SrAg2Al2 in P4/nmm, #129 was studied in PET-MAD-S 1.6 (machine-learned potential), where its shear modulus (Hill average) equals 24.77 GPa, its Young's modulus (Hill average) equals 65.20 GPa, its elastic constant C11 equals 101.1 GPa, its elastic constant C12 equals 24.33 GPa, its elastic constant C13 equals 51.15 GPa and its elastic constant C33 equals 76.93 GPa.

SrCa2Ga4 in Immm, #71 was studied in SevenNet-0 (machine-learned potential), where its shear modulus (Hill average) equals 13.45 GPa, its Young's modulus (Hill average) equals 35.85 GPa, its Poisson's ratio (Hill average) equals 0.333, its longitudinal speed of sound in a polycrystal equals 3.665 km/s, its transverse speed of sound in a polycrystal equals 1.835 km/s and its elastic Debye temperature equals 205.5 K.

Within PET-OMat-S (machine-learned potential), tetragonal CaWO4 is found to have a shear modulus (Hill average) of 16.11 GPa, a Young's modulus (Hill average) of 45.03 GPa, an elastic constant C11 of 126.1 GPa, an elastic constant C12 of 65.98 GPa, an elastic constant C13 of 41.88 GPa and an elastic constant C33 of 113.7 GPa. Experiment gives it a shear modulus of 37.18 GPa (tetragonal, 295 K, Hill average of single-crystal elastic constants), a Young's modulus of 96 GPa, a C11 of 143 GPa (single crystal, 293 K), a C12 of 61 GPa (scheelite, single crystal, 298 K), a C13 of 41 GPa (scheelite, single crystal, 298 K) and a C33 of 125 GPa (scheelite, single crystal, 298 K).

Within PBEsol, In2AlPAs2 in Imm2, #44 is found to have a shear modulus (Hill average) of 31.71 GPa, a Young's modulus (Hill average) of 81.80 GPa, a Poisson's ratio (Hill average) of 0.290, a Vickers hardness (empirical estimate) of 4.789 GPa and a longitudinal speed of sound in a polycrystal of 4.736 km/s.

La2ZnPtO6 in R-3, #148 was studied in PBEsol, where its shear modulus (Hill average) equals 52.50 GPa, its Young's modulus (Hill average) equals 142.8 GPa, its energy relative to the P21/c structure equals 14.83 meV/atom, its Poisson's ratio (Hill average) equals 0.360 and its longitudinal speed of sound in a polycrystal equals 5.305 km/s.

SeOF2 in P2_1/m, #11 was studied in LDA (remark: doubtful: it relaxed to a cell whose proportions differ from the given one's by over 8%), where its shear modulus (Hill average) equals 11.72 GPa, its Young's modulus (Hill average) equals 30.31 GPa and its Poisson's ratio (Hill average) equals 0.294.

Within PET-OMat-S (machine-learned potential), V5WFe4 in P4/mmm, #123 is found to have a shear modulus (Hill average) of 68.99 GPa, a Young's modulus (Hill average) of 185.7 GPa, an elastic constant C11 of 280.6 GPa, an elastic constant C12 of 172.6 GPa, an elastic constant C13 of 149.0 GPa and an elastic constant C33 of 306.9 GPa.

Within PET-OMAD-S (machine-learned potential), AlGaSSe2 in Cm, #8 (ordering with Cm symmetry, 57% of pairs unlike) is found to have a shear modulus (Hill average) of 22.16 GPa, a Young's modulus (Hill average) of 53.28 GPa, a highest zone-centre vibration of the computed cell of 471.8 cm⁻¹, an energy relative to the Cc order of -0.951 meV/atom, a Poisson's ratio (Hill average) of 0.202 and a longitudinal speed of sound in a polycrystal of 3.830 km/s.

Y3Pd3Al2Cd in Amm2, #38 was studied in PET-OMat-S (machine-learned potential), where its shear modulus (Hill average) equals 29.19 GPa, its Young's modulus (Hill average) equals 78.85 GPa, its Poisson's ratio (Hill average) equals 0.351, its longitudinal speed of sound in a polycrystal equals 4.351 km/s, its transverse speed of sound in a polycrystal equals 2.087 km/s and its elastic Debye temperature equals 254.4 K.

AlB3N2P2 in Pmm2, #25 was studied in PET-MAD-S 1.6 (machine-learned potential), where its shear modulus (Hill average) equals 69.58 GPa, its Young's modulus (Hill average) equals 178.4 GPa, its Poisson's ratio (Hill average) equals 0.282, its longitudinal speed of sound in a polycrystal equals 9.311 km/s, its transverse speed of sound in a polycrystal equals 5.128 km/s and its elastic Debye temperature equals 749.2 K.

Within PET-OMat-S (machine-learned potential), Mn2NiSn3 in Cmmm is found to have a shear modulus (Hill average) of 45.02 GPa, a Young's modulus (Hill average) of 111.5 GPa, a Poisson's ratio (Hill average) of 0.238, a longitudinal speed of sound in a polycrystal of 4.082 km/s, a transverse speed of sound in a polycrystal of 2.392 km/s and an elastic Debye temperature of 298.8 K.

Sr2MgGa2As4 in C2/m, #12 was studied in MACE-MPA-0 (machine-learned potential), where its shear modulus (Hill average) equals 19.25 GPa, its Young's modulus (Hill average) equals 50.12 GPa, its Poisson's ratio (Hill average) equals 0.301, its longitudinal speed of sound in a polycrystal equals 3.739 km/s, its transverse speed of sound in a polycrystal equals 1.994 km/s and its elastic Debye temperature equals 228.8 K.

LaFeCN in P4/nmm, #129 was studied in PET-OMat-S (machine-learned potential), where its shear modulus (Hill average) equals 67.60 GPa, its Young's modulus (Hill average) equals 178.9 GPa, its elastic constant C11 equals 248.9 GPa, its elastic constant C12 equals 159.1 GPa, its elastic constant C13 equals 116.8 GPa and its elastic constant C33 equals 239.2 GPa.

Within PET-MAD-S 1.6 (machine-learned potential), AgGa6Sn in P4/mmm, #123 is found to have a shear modulus (Hill average) of 3.26 GPa, a Young's modulus (Hill average) of 9.59 GPa, an elastic constant C11 of 66.10 GPa, an elastic constant C12 of 55.04 GPa, an elastic constant C13 of 51.80 GPa and an elastic constant C33 of 58.38 GPa.

Within EAM (force field), CoPtCu5 in R3m, #160 is found to have a shear modulus (Hill average) of 45.67 GPa, a Young's modulus (Hill average) of 123.3 GPa, an elastic constant C11 of 220.1 GPa, an elastic constant C12 of 109.5 GPa, an elastic constant C13 of 84.49 GPa and an elastic constant C33 of 238.2 GPa.

Within PBEsol, In4Ga3P6Sb in R3m, #160 is found to have a shear modulus (Hill average) of 34.45 GPa, a Young's modulus (Hill average) of 88.24 GPa, an elastic constant C11 of 117.1 GPa, an elastic constant C12 of 45.25 GPa, an elastic constant C13 of 36.67 GPa and an elastic constant C33 of 132.4 GPa.

Sc2MnIr3 in P-3m1, #164 was studied in PET-OMat-S (machine-learned potential), where its shear modulus (Hill average) equals 79.08 GPa, its Young's modulus (Hill average) equals 205.0 GPa, its elastic constant C11 equals 281.6 GPa, its elastic constant C12 equals 114.8 GPa, its elastic constant C13 equals 104.0 GPa and its elastic constant C33 equals 297.5 GPa.

Within PET-OMat-S (machine-learned potential), Mg4NiRhFe2Sb4 in I222 is found to have a shear modulus (Hill average) of 31.57 GPa, a Young's modulus (Hill average) of 81.80 GPa, a Poisson's ratio (Hill average) of 0.296, a longitudinal speed of sound in a polycrystal of 4.168 km/s, a transverse speed of sound in a polycrystal of 2.245 km/s and an elastic Debye temperature of 279.9 K.

Within MACE-MPA-0 (machine-learned potential), TiP in Fm-3m, #225 is found to have a shear modulus (Hill average) of 89.45 GPa, a Young's modulus (Hill average) of 212.5 GPa, an elastic constant C11 of 308.2 GPa, an elastic constant C12 of 16.22 GPa, an elastic constant C44 of 63.72 GPa and a Poisson's ratio (Hill average) of 0.188.

Within SevenNet-l3i5 (machine-learned potential), Tl2TiFCl4 in P4/mmm, #123 is found to have a shear modulus (Hill average) of 8.24 GPa, a Young's modulus (Hill average) of 21.46 GPa, an elastic constant C11 of 25.01 GPa, an elastic constant C12 of 5.97 GPa, an elastic constant C13 of 12.80 GPa and an elastic constant C33 of 73.85 GPa.

InAl3PAs3 in Pmm2 was studied in MACE-MPA-0 (machine-learned potential), where its shear modulus (Hill average) equals 32.65 GPa, its Young's modulus (Hill average) equals 85.70 GPa, its Poisson's ratio (Hill average) equals 0.312, its Vickers hardness (empirical estimate) equals 4.930 GPa, its longitudinal speed of sound in a polycrystal equals 5.537 km/s and its transverse speed of sound in a polycrystal equals 2.892 km/s.

Within PET-OMat-S (machine-learned potential), BaPdBN in P4/nmm, #129 is found to have a shear modulus (Hill average) of 36.00 GPa, a Young's modulus (Hill average) of 95.62 GPa, an elastic constant C11 of 142.8 GPa, an elastic constant C12 of 80.28 GPa, an elastic constant C13 of 63.82 GPa and an elastic constant C33 of 134.6 GPa.

Within PBEsol, Na2Mo2O7 in P-1, #2 is found to have a shear modulus (Hill average) of 10.12 GPa, a Young's modulus (Hill average) of 28.28 GPa, a Poisson's ratio (Hill average) of 0.397, a longitudinal speed of sound in a polycrystal of 4.014 km/s and a transverse speed of sound in a polycrystal of 1.658 km/s.

LiNbIrGa in F-43m, #216 was studied in PET-OMAD-S (machine-learned potential), where its shear modulus (Hill average) equals 63.59 GPa, its Young's modulus (Hill average) equals 169.1 GPa, its elastic constant C11 equals 204.1 GPa, its elastic constant C12 equals 145.8 GPa, its elastic constant C44 equals 106.4 GPa and its Poisson's ratio (Hill average) equals 0.330.

Within PBEsol, In2STe2 in Imm2, #44 is found to have a shear modulus (Hill average) of 12.98 GPa, a Young's modulus (Hill average) of 32.45 GPa, a Poisson's ratio (Hill average) of 0.251, a longitudinal speed of sound in a polycrystal of 2.698 km/s and a transverse speed of sound in a polycrystal of 1.556 km/s.

Within PBEsol, CuPtF6 in P-1, #2 is found to have a shear modulus (Hill average) of 15.07 GPa, a Young's modulus (Hill average) of 39.75 GPa, a largest spin moment on one atom of 0.656 μB, a Poisson's ratio (Hill average) of 0.319, a longitudinal speed of sound in a polycrystal of 3.003 km/s and a transverse speed of sound in a polycrystal of 1.548 km/s.

Within PET-OMat-S+D3(BJ) (machine-learned potential), ErSBr in Pmmn, #59 (remark: doubtful: the cell is unstable against strain in DFT) is found to have a shear modulus (Hill average) of 16.90 GPa, a Young's modulus (Hill average) of 41.10 GPa and a Poisson's ratio (Hill average) of 0.216.

Within PET-OMAD-S (machine-learned potential), Mg3S2Te in Immm, #71 is found to have a shear modulus (Hill average) of 39.69 GPa, a Young's modulus (Hill average) of 98.78 GPa, a Poisson's ratio (Hill average) of 0.244, a longitudinal speed of sound in a polycrystal of 5.689 km/s, a transverse speed of sound in a polycrystal of 3.308 km/s and an elastic Debye temperature of 401.3 K.

Co2Ni in C2/m, #12 was studied in SevenNet-0 (machine-learned potential), where its shear modulus (Hill average) equals 64.28 GPa, its Young's modulus (Hill average) equals 169.8 GPa, its Poisson's ratio (Hill average) equals 0.321, its longitudinal speed of sound in a polycrystal equals 5.202 km/s, its transverse speed of sound in a polycrystal equals 2.671 km/s and its elastic Debye temperature equals 402.4 K.

W3FeCo4 in I4/mmm, #139 was studied in MACE-MPA-0 (machine-learned potential), where its shear modulus (Hill average) equals 104.1 GPa, its Young's modulus (Hill average) equals 272.9 GPa, its highest zone-centre vibration of the computed cell equals 232.1 cm⁻¹, its Poisson's ratio (Hill average) equals 0.311, its longitudinal speed of sound in a polycrystal equals 5.202 km/s and its transverse speed of sound in a polycrystal equals 2.723 km/s.

Within PET-OMAD-S (machine-learned potential), Ba4AlInSn2P2 in Pm is found to have a shear modulus (Hill average) of 13.83 GPa, a Young's modulus (Hill average) of 34.49 GPa, a Poisson's ratio (Hill average) of 0.247, a longitudinal speed of sound in a polycrystal of 2.938 km/s, a transverse speed of sound in a polycrystal of 1.703 km/s and an elastic Debye temperature of 172.9 K.

Cs2N3I in P4/mbm was studied in SevenNet-0 (machine-learned potential), where its shear modulus (Hill average) equals 5.36 GPa, its Young's modulus (Hill average) equals 13.31 GPa, its elastic constant C11 equals 17.49 GPa, its elastic constant C12 equals 6.42 GPa, its elastic constant C13 equals 3.78 GPa and its elastic constant C33 equals 15.08 GPa.